Compound & Space group & Method & Formation energy per atom [eV per atom] \\
\hline
Hf3WN6 & Ibca & DFT (r2SCAN) & -1.45 \\
trigonal Zn3ZrS5 & P31m & r2SCAN+rVV10 & -1.18 \\
rhombohedral Y2TaPdS6 & R-3m & r2SCAN+rVV10 & -1.38 \\
rhombohedral Al2B & R-3m & DFT (r2SCAN) & 0.03 \\
trigonal Cu4CrSe5 & P-3m1 & r2SCAN+rVV10 & -0.33 \\
ErH2(BH4) & Pmmn & r2SCAN+rVV10 & -0.44 \\
cubic LiCoTe & F-43m & DFT (r2SCAN) & -0.32 \\
monoclinic Sr2TiTaO6 & P21/c & r2SCAN+U & -3.41 \\
orthorhombic Ba2Rh5B4 & Fmmm & DFT (r2SCAN) & -0.54 \\
FeCo2Ga2Ge & Cmmm & revTPSS & -0.23 \\
AuInHfF6 & Cmme & DFT (r2SCAN) & -2.97 \\
tetragonal TmCrGe & P4/nmm & DFT (r2SCAN) & -0.65 \\